Q: What does RPBE//r²SCAN+rVV10 give for the ligand transfer F* + Sn(acac)2 → acac* + SnF(acac), which hands acac to a top Al atom (originally bonded to 6 F) on six-coordinate site of α-AlF3(01-12) (1.92 nm² supercell) (remark: not checked against measurements; the product has a lower form)?
A: The net reaction energy including product desorption, relative to the separated reactants is -0.46 eV and the E_des of the gaseous product is 1.16 eV.

Task: estimate the r²SCAN+rVV10 result for the band of the C-O stretch of CO bonded to three Ir (one mode per cell) at the reacting site after the step CoCp(CO)2 → Co(C5H5)(CO)* + CO* on adsorbate-free Ir(111) (1.0 nm² surface cell) (remark: such values missed their lab check in r2SCAN+rVV10; the product may have lower forms).
Answer: harmonic normal-mode frequency 1726 cm^-1 and harmonic frequency ω of the deuterated analog (D for H) 1726 cm^-1

Q: What does ωB97X-D3(BJ) give for the transition state of the gas-phase protolysis W(NH2)3Cl3 + NH3 → W(NH2)4Cl2 + HCl (singlet path, step 2 of 2)?
A: The W–Cl distance (bond broken in the reaction) is 4.16 Å, the Mayer bond order of the W–Cl bond broken in the reaction is 0.03, the H–N distance (bond broken in the reaction) is 2.62 Å, the Mayer bond order of the H–N bond broken in the reaction is 0.00, the W–N distance (bond formed in the reaction) is 1.98 Å and the Mayer bond order of the new W–N bond made by the reaction is 1.22.

Q: What does PBEsol ΔSCF on r²SCAN+rVV10 geometries give for a surface Al atom (bonded to 3 O, and to F of the adsorbate; 0.2 Å below the adsorbate-free surface's top heavy atom) beside intact adsorbed WF6 on clean a-Al2O3 slab (coverage = 0.90/nm2) (remark: its lab check passed, but had no case like this; one small patch, and a learned potential made the glass; partly dissociated, with a bond stretched by over 18%; at best metastable, as a reacted form is lower)?
A: The Al 2p3/2 core-level shift with respect to the substrate line is 0.44 eV.

Q: What does ωB97X-D3(BJ) give for the reactant complex of the gas-phase protolysis Hf(CH3O)3(NH2) + NH3 → Hf(CH3O)2(NH2)2 + CH3OH (singlet)?
A: The H–O distance (bond formed in the reaction) is 2.70 Å and the Mayer bond order of the new H–O bond made by the reaction is 0.00.

Q: What does DD-RSH-CAM give for a Si atom occupying a Se lattice site in ordered Mg0.25Zn0.75Se [P-43m, no. 215] (ordered alloy) (remark: a charge may not be stable)?
A: The (+1/+2) level relative to the valence band maximum is 1.24 eV, the (+1/+2) level's depth below the conduction band minimum is 2.13 eV, the (0/+1) level relative to the valence band maximum is 1.29 eV and the (0/+1) level's depth below the conduction band minimum is 2.08 eV.

Task: estimate the r2SCAN result for a W atom occupying a Hf lattice site in m-hafnia.
Answer: nearest-neighbour distance dNN of W (neighbour: O), charge -3 2.04 Å, W dopant offset from the lattice site at q = -3 0.63 Å, nearest-neighbour distance dNN of W (neighbour: O), charge -4 2.11 Å and W dopant offset from the lattice site at q = -4 0.65 Å

Q: What does r²SCAN+rVV10 give for a shorted capacitor of polar (Pca21) HfO2 (111) between Ru(0001) electrodes (6 cation planes thick, hcp Ru strained to fit the film, abrupt single-domain model, polarization counted from cubic fluorite, with 1 O added for each outermost cation at its top interface, polarized away from the top interface) (remark: not checked against measurements)?
A: The film-center-to-bulk ratio of out-of-plane polarization is 75 %.

Task: estimate the PW6B95-D3(BJ)//ωB97X-D3(BJ) result for the homogeneous gas-phase step Sn(N(CH3)2)4 + OH ⟶ H2O + Sn(CH3NCH2)(N(CH3)2)3.
Answer: heat of reaction ΔH at 298 K -117.8 kJ/mol

Task: estimate the rev-vdW-DF2 result for an ordered monolayer of the silanetriol C11H26O4Si (O-H* + R-Si(OH)3 → O-Si(OH)2R* + H2O, R = 11-hydroxyundecyl) on 4H-SiC(0001) surface with 1 ML OH (one per outermost Si atom) (grafting density 4.88 molecules/nm², 2 per simulation cell) (remark: this kind of calculation missed its lab check; on the hexagonally stacked one of this polytype's two terraces; the silanes aren't cross-linked).
Answer: monolayer height, measured from the uncoated surface's highest atom to the molecules' highest atom with H omitted 16.0 Å

Task: estimate the LAK ΔSCF on r²SCAN geometries result for a Ga atom (with a share of the trapped electrons; neighbours O at 1.89, 1.92 and 2.09 Å; nearest metal In at 2.66 Å; 2.71 Å from the defect) at interstitial H (charge -1; as a hydroxyl; nearest metals Ga at 2.5 Å, In at 2.7 Å, Ga at 2.7 Å, Ga at 2.9 Å and Ga at 2.9 Å) in amorphous indium gallium oxide with an atomic In:Ga ratio of 1:5 (remark: not checked against measurements; a learned potential made the glass; metals trap two of the electrons, and in HSE06 such forms are almost never as stable as charge +1; without the cell's charged background, about 0.2 eV higher per unit of positive charge).
Answer: Ga 2p core-level binding energy shift relative to the Ga average in the defect-free film -0.44 eV

Q: What does HSE06 give for interstitial H near the interface of SiO2 on the polar faces of GaN (1.5 Å into the amorphous SiO2 from interface 1, the Ga face, (0001), of GaN against SiO2, bonded to 1 O at charge +1, bonded to 1 Ga at charge -1) (remark: one site in one model; the H stays a proton, with its electrons on the stack's own atoms; this method missed its lab check)?
A: The effective Hubbard correlation energy U of the defect at charge 0 is -0.86 eV.